Formula & Symmetry & Case & Functional & Remark & Result \\
\hline
H-terminated Si(001)-(2×1) under −1.5% in-plane strain & - & reaction Si2H6(g) + H* → SiH3* + SiH4(g) (exchange with a surface group; the molecule's Si atom gives one of its own H atoms to the leaving group, and takes the surface's) at a surface Si atom, in-plane supercell area 2.29 nm² & transition-state theory on HSE06-D3(BJ)//r2SCAN+rVV10 & not checked against measurements & log10 k_ads→TS (k in s⁻¹) at 800 °C 4.1; log10 k_ads→TS (k in s⁻¹) at 1000 °C 5.5 \\
InGaZnO4 (amorphous, initially bare) after O → S substitution at 12.0 nm⁻² & - & reaction O(surface) + H2S(g) → S(surface) + H2O(g), 1.16 nm² slab cell & r2SCAN+rVV10 & not checked against measurements; a rebuilt layer, which a real surface needn't reach; one patch of a glass that a learned potential made; the slab may be too thin & avg. reaction energy, zero to current coverage -0.81 eV; interval-averaged reaction energy (coverage from 7.7/nm² to the current coverage) -0.54 eV \\
the gas-phase dissociative electron attachment e⁻ + Hacnac → acnac⁻ + H & - & parent molecule: 4-methylamino-3-penten-2-one, acnac: the neutral radical of the 4-methylamino-3-penten-2-onato ligand & CCSD(T)//ωB97X-D3(BJ) & not checked against measurements & thermochemical threshold at 0 K 1.70 eV \\
gas-phase dipolar dissociation e⁻ + AgBr → Ag⁺ + Br⁻ + e⁻ & - & - & PBE0-D3(BJ)//ωB97X-D3(BJ) & not checked against measurements & thermochemical threshold at 0 K 7.13 eV \\
elementary step CH3CHO* → CH3CO* + H* on the Ru/Si-terminated (110) surface of RuSi in the CsCl structure type & - & - & rev-vdW-DF2 & this method missed its lab check & ETS − EIS, with the adsorbed reactant as initial state 0.36 eV; TS energy vs. gas-phase reactant -0.38 eV \\
dissociation of MoOF4⁻ into MoF4 and O⁻ in the gas phase & - & - & ωB97M-V//ωB97X-D3(BJ) & not checked against measurements; unsure, as CCSD(T) disagrees & 0 K dissociation energy 7.62 eV \\
amorphous SiO2 with 4.1 OH per nm² & - & butyl(dimethylamino)dimethylsilane adsorbed, 1.45 nm² cell & optB88-vdW//r2SCAN+rVV10 & not checked against measurements; one patch of a glass that a learned potential made; the slab has a lower form & molecular adsorption energy (negative if bound) -1.47 eV \\
dimer-reconstructed Si0.5Ge0.5(100) bearing OH on Si and H on Ge in all dimers, in an alternating left-right pattern along the row & - & Cl atom (in Cl3Hf; bonded to Hf; accepting an H bond from O; one of 3 alike) of the adsorbed product of the step O-H* + HfCl4 → O-HfCl3* + HCl, coverage = 0.82/nm2 & r2SCAN ΔSCF on r2SCAN+rVV10 geometries & not checked against measurements; one random arrangement of the alloy; the product may have lower forms & chemical shift ΔEb of the chlorine 2p3/2 binding energy relative to chlorine bonded to hafnium in HfCl4 vapour -1.67 eV; initial-state contribution to the Cl 2p3/2 core-level shift relative to Cl bonded to Hf in gas-phase HfCl4 -0.40 eV; final-state contribution to the Cl 2p3/2 core-level shift relative to Cl bonded to Hf in gas-phase HfCl4 -1.27 eV \\
the gas-phase dissociation AlH(NHMe) → Al(NHMe) + H & - & - & r2SCAN-D4//ωB97X-D3(BJ) & not checked against measurements & dissociation energy at 0 K 2.02 eV \\
extra Cu atom in organosilicate glass (SiCOH) with one methyl group to three Si & - & +2 charge state, Fermi level at the middle of the gap, averaged over supercells using the most stable site in each & r2SCAN & not checked against measurements; the glass is a bond-switching model & formation energy in the Cu-rich limit (bulk Cu reference) 5.47 eV; solution energy relative to a free Cu atom 1.57 eV \\
amorphous In-Ga-Zn oxide (In:Ga:Zn = 10:1:1) & - & In atom (with a share of the trapped electrons; neighbours O at 2.16, 2.24, 2.26 and 2.28 Å; nearest metal In at 2.76 Å; 5.26 Å from the defect) at interstitial H (charge -1; as a hydroxyl; nearest metals Zn at 2.5 Å, In at 2.6 Å, In at 2.6 Å, In at 3.0 Å and In at 3.3 Å) & r2SCAN ΔSCF & not checked against measurements; a learned potential made the glass; it may ionize in a larger cell; metals trap two of the electrons, and in HSE06 such forms are almost never as stable as charge +1; without the cell's charged background, about 0.2 eV higher per unit of positive charge & EB(In 3d) − ⟨EB(In 3d, defect-free film)⟩ -0.32 eV \\
β-Si3N4 & P63/m, no. 176 & O at an interstitial site complexed with O incorporated on the N sublattice, charge -3, on the N site with 3 Si at 1.73 to 1.74 Å, atom: Si with 2 O at 1.76 to 1.78 Å, 3 N at 1.84 to 2.02 Å and 1 Si at 2.34 Å, 1.3 Å from the defect & HSE06 ΔSCF on r2SCAN geometries & such values missed their lab check; the frozen core may make Si's shifts 10 to 20% too large & Si 2p core-level shift relative to the perfect crystal -2.50 eV \\
4H-SiC & P63mc, no. 186 & missing C atom complexed with N incorporated on the C sublattice, ground-state configuration in each charge state & HSE06 & not checked against measurements & relaxation volume in charge state +1 with the Fermi level at the valence band maximum -5.0 Å^3; relaxation volume (charge state +1, electron reservoir at the CBM) -4.6 Å^3; slope of defect formation energy vs. (001) biaxial tensile strain, charge state +1, Fermi level at VBM 121 meV/%; dE_f/dε for uniaxial stress ∥ [100] (ε > 0 in tension, q = +1, EF = E_VBM, min. over orientations) -12 meV/%; upper limit over orientations of the formation energy vs. tensile strain slope, uniaxial stress along [100], charge +1, Fermi energy at the valence band edge 146 meV/% \\
PtAl & P213, no. 198 & freestanding 0.87-nm-diameter nanowire oriented along the [100] direction, Al10Pt10 per period, 20 atoms in total & r2SCAN & - & density of states at the Fermi level 0.280 states/(eV atom) \\
reaction 1/2 Co2(CO)8(g) + 2 SiH3CH3(g) → CoSi2(s) + 4 CO(g) + 2 H2(g) + 2 CH4(g) & - & - & rev-vdW-DF2 & this method missed its lab check, putting depositions too far uphill & reaction energy from total electronic energies 0.94 eV; free energy change of the reaction at 200 °C, 1 bar of each gas -2.54 eV; free energy change of the reaction at 300 °C, 1 bar of each gas -3.22 eV; free energy change of the reaction at 400 °C, 1 bar of each gas -3.90 eV \\
a-HfO2 slab with 6.7 surface OH per nm² & - & reaction HfCl4 → HfCl3* + Cl* at a full inhibitor layer of benzenethiol (bound by PhSH + OH* → C6H5S* + H2O; 4.2 per nm²), less one molecule per cell,, 10 Pa gas pressure, 1.19 nm² cell & transition-state theory on ωB97M-V//r2SCAN+rVV10 & not checked against measurements; one patch of a glass that a learned potential made; the top may be a constrained point on the way into the layer; with estimated vibrations & log10 of the first-order rate constant for reaction of the adsorbed species, in s⁻¹, at 250 °C 4.1 \\
F on O's site in amorphous Ga-Zn oxide (Ga:Zn = 5:1) & - & at an O site originally bonded to Ga at 1.85 Å, Ga at 1.85 Å, Ga at 1.89 Å & DD-PBE0 & a learned potential made the glass; not checked against measurements; one site in one model; the ion has left its site, so it's more like an interstitial near a neutral vacancy; a lower form of another sort isn't counted & (+/−) transition level below the conduction band 0.81 eV \\
the reaction Ir(acac)* → Ir(CH3C(O)CC(CH3)O)* + H* on Ir(211) & - & acac: acetylacetonate & rev-vdW-DF2 & - & dTS(C-H), breaking bond 1.51 Å; absolute value of the transition-state imaginary frequency, frozen slab 919 cm^-1; transition-state net Bader charge of the adsorbate -0.27 e; ΔZPE‡ (forward) -0.13 eV \\
an O vacancy with added 2 H near the interface of amorphous Al2O3 on bixbyite In2O3(001) & - & 4.7 Å into the bixbyite In2O3 from interface 1 & HSE06 & one site in one model; the passivant doesn't stay bonded at the defect; not checked against measurements & binding energy (positive if bound) relative to 2 separate atoms of interstitial H 7.3 Å into the bixbyite In2O3 (Fermi level at the VBM of bixbyite In2O3) -0.95 eV; binding energy (positive if bound) relative to 2 separate atoms of interstitial H 7.3 Å into the bixbyite In2O3 (Fermi level at mid-gap of bixbyite In2O3) -0.95 eV \\
*TiI4 + *AlCl2 → *AlCl2I + *TiI3 on Al-terminated Al3Ti(110) & - & - & harmonic transition-state theory on rev-vdW-DF2 & this method missed its lab check on barriers & 200 °C forward rate constant per site at unit coverages, log10(k/s⁻¹) 10.0; 300 °C forward rate constant per site at unit coverages, log10(k/s⁻¹) 10.3; 400 °C forward rate constant per site at unit coverages, log10(k/s⁻¹) 10.6; base-10 logarithm of the per-site reverse rate constant in s⁻¹ at 300 °C and unit coverages 9.0 \\
amorphous Ga2O3 & - & Ga atom (neighbours O at 1.81, 1.86, 1.87 and 1.89 Å; nearest metal Ga at 2.93 Å; 4.45 Å from the defect) at an O vacancy (charge +1; the missing O was bonded to 3 Ga; nearest metals Ga at 1.7 Å, Ga at 1.7 Å, Ga at 2.5 Å, Ga at 3.1 Å and Ga at 3.1 Å) & LAK on r2SCAN geometries & a learned potential made the glass; this form is never the stable one in HSE06 & s-orbital spin population in the atom's PAW sphere 0.002 electrons; p-orbital spin population in the atom's PAW sphere 0.002 electrons; d-orbital spin population in the atom's PAW sphere 0.000 electrons \\
freestanding ZrO2 membrane with (112) faces and 8 cation layers, derived from the tetragonal P42/nmc polymorph & - & indices referred to a 3.6 × 3.6 × 5.2 Å cell, 1 O adsorbed as peroxide per 37 Å² surface cell on each side & r2SCAN+rVV10 & not checked against measurements & mean nearest-neighbor cation–anion distance in cation layer 1 from the surface (two-face average) 2.116 Å; mean nearest-neighbor cation–anion distance in cation layer 2 from the surface (two-face average) 2.154 Å; mean nearest-neighbor cation–anion distance in cation layer 3 from the surface (two-face average) 2.185 Å; mean nearest-neighbor cation–anion distance in cation layer 4 from the surface (two-face average) 2.143 Å \\
NH3-covered Mo(321) & - & slab cell with a surface area of 1.11 nm² & rev-vdW-DF2 & a forced packing, past saturation & E_ads per adsorbate at 10.8 nm⁻² (average, negative = bound) -0.46 eV \\
pair of neutral Be and Pb atoms in vacuum & - & lowest-energy state found, classical scattering from the repulsive branch, as a function of c.m. collision energy & scalar-relativistic Hartree-Fock & not checked against measurements & σm at 100 eV 2.79 Å²; σm at 300 eV 1.54 Å²; σm at 1000 eV 0.700 Å²; σm at 3000 eV 0.304 Å² \\